formula & symmetry & functional & result \\
\hline
BiScS2 & C2/c & r2SCAN+rVV10 & ħω_p 4.21 eV; √⟨v_F²⟩ 11.6 ×10⁵ m/s; ρ·λ 32.5 ×10⁻¹⁶ Ω m²; lowest Drude plasma frequency 0.76 eV; ωp,max 5.41 eV; ρ × λ (best axis) 20.1 ×10⁻¹⁶ Ω m² \\
Ba2LuAg5S6 & C2/m & r²SCAN & EFG Vzz (Ba) 2.59 ×10²¹ V/m²; η of the EFG at Ba 0.67; Ba quadrupolar coupling magnitude 14.8 MHz; maximum barium nuclear quadrupole resonance (NQR) frequency 7.93 MHz; EFG Vzz (Lu) 6.86 ×10²¹ V/m²; η of the EFG at Lu 0.30 \\
Cs3Sm3ZrS8 & R-3m & r2SCAN+rVV10 & electron band mass 0.63 m₀ \\
TiNb2V & P4/mmm & r²SCAN & unscreened Drude ħω_p 5.42 eV; lowest principal unscreened plasma frequency 5.34 eV; lowest plasmon energy ħω_pl 10.28 eV; solar-weighted absorptance of an optically thick sample 36 %; visible transmittance T_vis at a film thickness of 10 nm 21 %; hyperbolic window width 0.00 eV \\